Calculated properties

- SiMe3(NMe2) adsorbed on bare β-Si3N4(0001), coverage 0.67 per nm², intact: r²SCAN+rVV10 (remark: the surface is metastable, as it has a lower form; at best metastable, as a reacted form is lower in r2SCAN+rVV10) shortest N_ads–Si_surf bond distance 1.91 Å, largest Δd(Si-N) on adsorption 0.166 Å, largest Δd(C-N) on adsorption 0.061 Å, largest Δd(C-H) on adsorption -0.016 Å
- MeNH2 adsorbed on bare CoSi2(111), ending in a Si-Co-Si trilayer, coverage 0.91 per nm², intact: rev-vdW-DF2 shortest N_ads–Si_surf bond distance 1.97 Å
- NH3 adsorbate on PtSi(011) with Si termination, indexed with axes b < a < c: rev-vdW-DF2 smallest bond length between N of the adsorbate and Si of the surface 1.95 Å, d_N–H of the adsorbed species 1.03 Å
- HMe-amd adsorbed on Si-terminated IrSi(011) (axes b < a < c), HMe-amd: N,N'-dimethylacetamidine: rev-vdW-DF2 smallest bond length between N of the adsorbate and Si of the surface 1.86 Å, longest C-N bond length in the adsorbate 1.47 Å, intramolecular C–C bond length of the adsorbed species 1.50 Å
- SiClN(CH3)2 surface species on an MoSi2(112) slab (tetragonal, Si-terminated): rev-vdW-DF2 smallest bond length between N of the adsorbate and Si of the surface 1.98 Å, shortest adsorbate-surface Si-Si bond length 2.30 Å, smallest bond length between Si of the adsorbate and Mo of the surface 2.44 Å, d_C–N of the adsorbed species 1.49 Å, d_N–Si of the adsorbed species 1.87 Å, d_Si–Cl of the adsorbed species 2.10 Å
- NMe3 adsorbed on amorphous SiO2 with 4.1 F per nm², coverage 0.69 per nm², intact: r²SCAN+rVV10 (remark: one small patch, and a learned potential made the glass; the surface is metastable, as it has a lower form) shortest N_ads–Si_surf bond distance 2.16 Å, largest Δd(C-N) on adsorption 0.030 Å, largest Δd(C-H) on adsorption -0.012 Å
- surface-bound NH on silicon-terminated TaSi2(10-12): rev-vdW-DF2 (remark: the surface itself rearranges) smallest bond length between N of the adsorbate and Si of the surface 1.81 Å, smallest bond length between N of the adsorbate and Ta of the surface 2.16 Å, d_N–H of the adsorbed species 1.02 Å
- SiH2N(C(CH3)(NCH3))(CH3) adsorbed on Ni/Si-terminated NiSi(111): rev-vdW-DF2 smallest bond length between N of the adsorbate and Si of the surface 1.77 Å, smallest bond length between C of the adsorbate and Si of the surface 2.02 Å, smallest bond length between Si of the adsorbate and Ni of the surface 2.25 Å, shortest adsorbate-surface Si-Si bond length 2.70 Å, longest C-N bond length in the adsorbate 1.58 Å, intramolecular C–C bond length of the adsorbed species 1.52 Å
- MeNH2 adsorbed on Si(100)-(2×1), with one Cl on each dimer atom, coverage 0.85 per nm², intact: r²SCAN+rVV10 shortest N_ads–Si_surf bond distance 1.97 Å, shortest donor-H-to-acceptor distance in N-H···Cl hydrogen bonds from the adsorbate 2.46 Å, largest Δd(C-N) on adsorption 0.028 Å, largest Δd(N-H) on adsorption 0.011 Å, largest Δd(C-H) on adsorption -0.009 Å
- NH adsorbed on Si-terminated C54-TiSi2(111): rev-vdW-DF2 smallest bond length between N of the adsorbate and Si of the surface 1.78 Å, smallest bond length between N of the adsorbate and Ti of the surface 2.17 Å, d_N–H of the adsorbed species 1.02 Å
- SiIN(C(CH3)(NCH3))(CH3) adsorbed on Ru/Si-terminated CsCl-type RuSi(110): rev-vdW-DF2 smallest bond length between N of the adsorbate and Si of the surface 1.90 Å, smallest bond length between Si of the adsorbate and Ru of the surface 2.34 Å, shortest adsorbate-surface Si-Si bond length 2.77 Å, longest C-N bond length in the adsorbate 1.47 Å, intramolecular C–C bond length of the adsorbed species 1.50 Å, d_N–Si of the adsorbed species 1.85 Å
- SiFN(CH3)2 adsorbed on Si-terminated MnP-type RhSi(011) (axes b < a < c): rev-vdW-DF2 smallest bond length between N of the adsorbate and Si of the surface 1.97 Å, smallest bond length between Si of the adsorbate and Rh of the surface 2.31 Å, shortest adsorbate-surface Si-Si bond length 2.81 Å, d_C–N of the adsorbed species 1.49 Å, d_N–Si of the adsorbed species 1.91 Å, d_Si–F of the adsorbed species 1.62 Å
- NH adsorbed on Si-terminated ZrSi2(021) (axes c < a < b): rev-vdW-DF2 smallest bond length between N of the adsorbate and Si of the surface 1.77 Å, smallest bond length between N of the adsorbate and Zr of the surface 2.29 Å, d_N–H of the adsorbed species 1.02 Å
- atomic N adsorbed on bare Si0.5Ge0.5(100), with buckled dimers (p(2×2)), coverage 0.82 per nm²: r²SCAN+rVV10 (remark: the gap nearly closes, so it's sensitive to the cell and method; one random arrangement of the alloy; a bond of the surface opens) shortest N_ads–Si_surf bond distance 1.71 Å
- SiI2N(C(CH3)(NCH3))(CH3) adsorbed on Si-terminated NiSi2(111): rev-vdW-DF2 smallest bond length between N of the adsorbate and Si of the surface 1.87 Å, smallest bond length between Si of the adsorbate and Ni of the surface 2.28 Å, shortest adsorbate-surface Si-Si bond length 2.46 Å, longest C-N bond length in the adsorbate 1.47 Å, intramolecular C–C bond length of the adsorbed species 1.50 Å, d_N–Si of the adsorbed species 1.84 Å
- SiBr3N(CH3)2 surface species on an WSi2(112) slab (tetragonal, Si-terminated): rev-vdW-DF2 smallest bond length between N of the adsorbate and Si of the surface 2.18 Å, d_C–N of the adsorbed species 1.50 Å, d_N–Si of the adsorbed species 1.81 Å, longest Si-Br bond length in the adsorbate 2.23 Å
- surface-bound SiN on silicon-terminated Mo3Si(110): rev-vdW-DF2 smallest bond length between N of the adsorbate and Si of the surface 1.74 Å, smallest bond length between N of the adsorbate and Mo of the surface 2.15 Å, shortest adsorbate-surface Si-Si bond length 2.45 Å, smallest bond length between Si of the adsorbate and Mo of the surface 2.83 Å, d_N–Si of the adsorbed species 1.78 Å